Computed values

hexagonal CaIn2P2 (calcium indium phosphide) (space group P63/mmc) by TASK → calculated min. direct gap minus Eg (TASK mGGA) 0.42 eV
chalcopyrite ZnSiSb2 by r2SCAN+rVV10 → magnetization M 0.00 μ_B/atom
LiInSi2O6 (space group C2/c) by r2SCAN meta-GGA → magnetization M 0.00 μ_B/atom
cubic intermetallic ZrNi4Pt (space group F-43m) by r2SCAN meta-GGA → maximum atomic magnetic moment μ_max 0.38 μB, spontaneous magnetization 0.20 T, magnitude of the spin polarization at the Fermi level 48 %, E(lowest non-FM order) − E(FM) 11 meV per magnetic atom
monoclinic Cu2TiTe3 (copper titanium telluride) (space group C2/m) by r2SCAN+rVV10 → light transmittance τv of a layer of thickness 10 nm under daylight illumination 31 %, quasi-static Q_LSPR (−ε1/ε2) at 633 nm 0.00, reflectivity R(λ = 633 nm) 43 %, variation of reflectance R with polarisation at 633 nm 2 points
orthorhombic intermetallic SmSnBi (space group Cmcm) by r2SCAN+rVV10 → average volume per atom 28.6 Å^3/atom
YBiO3 (space group R3c) by rev-vdW-DF2 → magnetization M 0.00 μ_B/atom
ullmannite-type PdSbS (space group P213) by DFT (PBEsol) → E_f -0.46 eV/atom